## Ho2Be2SiO7 (#113), temp. 300 K
r2SCAN results
size of cubic forces relative to harmonic forces in per cent for classical thermal motion: 14
percentage of the inverse lifetime of heat-carrying phonons due to four-phonon collisions: 9
Wigner coherence term as a percentage of total κL: 7

## Cu2MoSe4 (copper molybdenum selenide) (#111), temp. 300 K
r2SCAN+rVV10 results
phonon frequency below which 50% of the heat is carried: 41 cm^-1
phonon frequency below which 90% of the heat is carried: 89 cm^-1

## SrTeO3 (P21/c), electrons
r2SCAN with spin–orbit coupling results
max. power factor/τ (T = 300 K): 6.9 ×10¹⁰ W/(m K² s)
max. power factor/τ (T = 600 K): 14 ×10¹⁰ W/(m K² s)
max. power factor/τ (T = 900 K): 20 ×10¹⁰ W/(m K² s)

## SrAlSiH (P3m1)
r2SCAN results
phonon free energy at 50 K: 77 meV/atom
phonon free energy at 100 K: 75 meV/atom
phonon free energy at 200 K: 63 meV/atom
phonon free energy at 298 K: 44 meV/atom
phonon free energy at 600 K: -50 meV/atom
phonon free energy at 1000 K: -227 meV/atom